Calculated properties

* ZrSi<sub>5</sub>C<sub>6</sub> (R3, no. 146): PBE unit-cell edge length a 5.580 angstrom, unit-cell parameter c 15.19 angstrom
* WHfN<sub>2</sub> (P-6m2, no. 187): LDA unit-cell edge length a 2.900 angstrom, unit-cell parameter c 5.804 angstrom, density ρ 15.34 g/cm^3, mean nearest-neighbor separation 2.175 angstrom, shortest interatomic distance 2.132 angstrom
* AlCdSrSi<sub>2</sub> (P3m1, no. 156): PBE unit-cell edge length a 4.307 angstrom, unit-cell parameter c 7.565 angstrom, density ρ 3.869 g/cm^3, mean nearest-neighbor separation 2.730 angstrom, shortest interatomic distance 2.603 angstrom
* Zn3SSeTe (#156): PBE unit-cell edge length a 4.090 angstrom, unit-cell parameter c 10.02 angstrom, density ρ 4.974 g/cm^3, mean nearest-neighbor separation 2.452 angstrom, shortest interatomic distance 2.346 angstrom
* fluorite-type CoSi2 (Fm-3m), Pt substituting for Co, 1 in 8: PBEsol unit-cell edge length a 5.364 angstrom, mean distance between the dopant and its 8 nearest neighbours 2.454 angstrom, change in average atomic volume 2.971 %
* MoZrN<sub>2</sub> (P-6m2, no. 187), W<sub>Mo</sub>, 12.5% W substitution: r²SCAN unit-cell edge length a 3.648 angstrom, unit-cell parameter c 4.451 angstrom, mean distance between the dopant and its 5 nearest neighbours 2.099 angstrom, change in average atomic volume 0.053 %
* scheelite-type SrMoO4 (I41/a): PBE unit-cell edge length a 5.469 angstrom, unit-cell parameter c 12.20 angstrom; vs expt.: a = 5.36, c = 11.94 Å (scheelite)
* AlInAs<sub>2</sub> (P-3m1, no. 164), Sn<sub>As</sub>, 12.5% Sn substitution: r²SCAN unit-cell edge length a 3.891 angstrom, unit-cell parameter c 6.591 angstrom, mean distance between the dopant and its 6 nearest neighbours 2.956 angstrom, change in average atomic volume 4.165 %